* first transition state in the aqueous oxidation of the Si-Si bond of Si(OH)3-Si(OH)3 (a cluster model of silicon) by H2O2, 3 further explicit waters, etchant at 1 mol/L, multistep oxidation; at this point: Si-O forms and H transfer: ωB97M-V/SMD//B3LYP-D4 Si-Si Wiberg bond order (bond to the leaving group) 0.80, intrinsic atomic orbital charge on the central Si 1.42 e, intrinsic atomic orbital charge on the leaving Si 1.43 e, Si-O Wiberg bond order (forming bond) 0.32
* V_O defect in the vicinity of the interface between a-Al2O3 and the (11-20) surface of ZnO, in a-Al2O3, 4.2 Å from interface 1, site bonded to 3 Al, E_F at the ZnO VBM, referenced to molecular O2: HISS (remark: one site in one model; not checked against measurements) formation energy (charge +1) 2.68 eV, formation energy (charge 0) 6.90 eV
* *Ir(CH2CHCH2)3 → *Ir(CH2CHCH2)2(CH2CHCH) + *H on NH*-precovered Ir(111), 5.6 NH* nm⁻², supercell area of 1.61 nm²: r2SCAN+rVV10//rev-vdW-DF2 (remark: the same calculation in rev-vdW-DF2 missed its lab check on clean surfaces' barriers; the layer has a lower arrangement that the search missed; the search may have missed a lower arrangement of the layer; the clean surface was searched harder than the layer; it binds differently on the clean surface) energy of the transition state less that on the clean surface, both relative to the gas 1.29 eV
* (101) face of alpha-cristobalite SiO2 carrying 4.9 hydroxyls per square nanometre as single silanols, C atom (in C8H21N2Sn; bonded to 3 H and C; one of 3 alike) of the adsorbed product of the step O-H* + Sn(tBu)(NMe2)3 → O-Sn(tBu)(NMe2)2* + HNMe2, 0.61 nm⁻² coverage: PBEsol ΔSCF on r2SCAN+rVV10 geometries (remark: not checked against measurements; the product may have lower forms) core-level C 1s binding-energy shift (relative to C bonded to 3 H and C in gaseous Sn(tBu)(NMe2)3) 0.19 eV
* polar Pca2₁ HfO2 with cation-site fractions of 12.5% Y and 6.25% Mo, fully relaxed, one Hf26Y4Mo2O64 SQS, lowest unconstrained polarization switching pathway found for 32 f.u.: DFT (PBEsol) (remark: not checked against measurements; the saddle is unconfirmed; its saddle is one of uniform reversal) switching barrier 27.1 meV per formula unit
* bare (111)-oriented rhodium surface, I atom (bonded to H, and to 3 Rh of the surface) of intact adsorbed HI, 1.01 nm⁻² coverage: r2SCAN+rVV10 (remark: at best metastable, as a reacted form is lower) bond length I-H 1.69 Å, shortest bond length I-Rh (to the surface) 2.63 Å, longest bond length I-Rh (to the surface) 3.13 Å, height above the adsorbate-free surface's top heavy atom 2.3 Å
* antimony at the Σ5 (310)[001] symmetric tilt grain boundary in bcc molybdenum, 1 solute atom per 0.78 nm²: RPBE (remark: only its sign in r2SCAN was checked against measurements) Rice-Wang change in the work of separation per solute atom (negative if embrittling) (solute at its most stable site on either fracture surface) -2.46 eV
* single Co adatom on 1 ML pseudomorphic Ru/Pt(111): DFT (PBEsol) (remark: the same calculation in r2SCAN+rVV10 missed its lab check on metal adatoms; the added element's arrangement is assumed) adsorption energy from the free atom (negative if bound) -5.557 eV
* amorphous In-Ga oxide (In:Ga = 3:1), O atom (bonded to 3 In and 1 Ga; 1.95 Å from the defect) at an O vacancy (charge +2; the missing O was bonded to 3 In and 1 Ga; nearest metals In at 1.9 Å, In at 2.2 Å, Ga at 2.4 Å, In at 2.6 Å and In at 3.3 Å): LAK on r2SCAN geometries (remark: such values missed their lab check; a learned potential made the glass) quadrupole coupling C_Q of ¹⁷O 2.70 MHz
* a-In-Ga-O (cation ratio In:Ga = 1:1), O atom (bonded to 3 In and 1 Ga at 1.87 to 2.39 Å), defect-free quenched configuration #7: LAK on r2SCAN geometries (remark: such values missed their lab check; a learned potential made the glass) quadrupole coupling C_Q of ¹⁷O -3.27 MHz
* AlAs cluster model AlCl2(H2O)-AsH2 in the intermediate state of its Al–As bond-breaking reaction with HF in water, 3 further explicit waters, etchant at 1 mol/L, direct path with no adduct; at this point: with the bond whole and no new group other than water on the metal: B3LYP-D4/C-PCM Al-As distance (bond to the leaving group) 2.694 Å
* InF2(H2O)–NHIn(OH)2(H2O) + H3O⁺(aq) (In–N acid hydrolysis, InN cluster model), extra explicit H2O: 3, etchant: 1 mol/L, reaction type: hydrolysis: r2SCAN-D4/SMD//B3LYP-D4 (remark: this method missed its lab check; includes the metal's uptake of water; the metal may hold too few waters; forms with a further bridge, which can be much lower, were left out) Gibbs energy of the reactant complex relative to the separated reactants (25 °C) -87.9 kJ/mol, Gibbs energy of the transition state relative to the separated reactants (In-N breaks and H transfer, 25 °C) -15.6 kJ/mol, Gibbs energy of the product complex relative to the separated reactants (25 °C) -91.8 kJ/mol